{"formula": "PtMo₂C", "sg": "P-3m1", "case": "B_C center, sublattice concentration 1/9", "xc": "SOGGA", "remark": "doubtful: it includes the strain energy of another functional's geometry", "ΔE_sub [eV]": -0.10}
{"formula": "Zn₄BeTe₅", "sg": "R3m", "case": "Li_Zn center (site 3 of 4), sublattice concentration 1/16", "xc": "PBEsol", "ΔE_sub [eV]": -0.07}
{"formula": "ZnBF₅", "sg": "C2/c", "case": "Ga_Zn center, sublattice concentration 1/4", "xc": "r2SCAN+D4", "remark": "doubtful: it includes the strain energy of another functional's geometry", "ΔE_sub [eV]": 1.92}
{"formula": "In₄N₂PAs", "sg": "P1", "case": "S_N center (site 1 of 2), sublattice concentration 1/8", "xc": "HSE06", "ΔE_sub [eV]": -2.63}
{"formula": "Ti₅HfN₆", "sg": "P4/mmm", "case": "C_N center (site 3 of 4), sublattice concentration 1/24", "xc": "PBEsol", "remark": "doubtful", "ΔE_sub [eV]": 1.70}
{"formula": "potassium trichloride (KCl₃)", "sg": "P-1", "case": "Te_Cl center (4-fold site), sublattice concentration 1/24", "xc": "PBEsol", "ΔE_sub [eV]": 0.89}
{"formula": "Mo₅WTa", "sg": "I4mm", "case": "Hf_Mo center (site 1 of 5), sublattice concentration 1/25", "xc": "HSE06", "ΔE_sub [eV]": 1.13}
{"formula": "barium indium tantalate (Ba₂InTaO₆)", "sg": "Fm-3m", "case": "Sr_Ba center, sublattice concentration 1/8", "xc": "SevenNet-l3i5+D3(BJ) (machine-learned potential)", "ΔE_sub [eV]": 0.17}
{"formula": "dizirconium silicide (Zr₂Si)", "sg": "I4/mcm", "case": "Al_Zr center, sublattice concentration 1/16", "xc": "PET-OMat-S (machine-learned potential)", "ΔE_sub [eV]": 1.05}
{"formula": "SrYAgSe3", "sg": "Cmcm", "case": "P substituting for Se (5-fold site), 1 in 18", "xc": "HSE06", "ΔE_sub [eV]": 2.88}
{"formula": "hexagonal WSi2", "sg": "P6222", "case": "Na substituting for W, 1 in 9", "xc": "r2SCAN", "ΔE_sub [eV]": 3.27}
{"formula": "Mo₄S₄Se₃Te", "sg": "P1", "case": "As_S center (site 1 of 4), sublattice concentration 1/8", "xc": "r2SCAN+D3(BJ)", "ΔE_sub [eV]": 1.67}
{"formula": "monoclinic zinc diphosphide", "case": "Be_P center (site 1 of 4), sublattice concentration 1/32", "xc": "r2SCAN+rVV10", "remark": "doubtful", "ΔE_sub [eV]": 1.67}
{"formula": "Zr6C5", "sg": "C2/m", "case": "B substituting for C (site 1 of 3), 1 in 15", "xc": "HSE06", "remark": "doubtful: it includes the strain energy of another functional's geometry", "ΔE_sub [eV]": 1.26}
{"formula": "HgCd₃S₂Te₂", "sg": "R3m", "case": "P_Te center (next to 1 Cd and 3 Hg), sublattice concentration 1/8", "xc": "r2SCAN+D3(BJ)", "remark": "doubtful: it includes the strain energy of another functional's geometry", "ΔE_sub [eV]": 0.86}
{"formula": "β-WB", "sg": "Cmcm", "case": "Al substituting for B, 1 in 14", "xc": "PBEsol", "ΔE_sub [eV]": 3.03}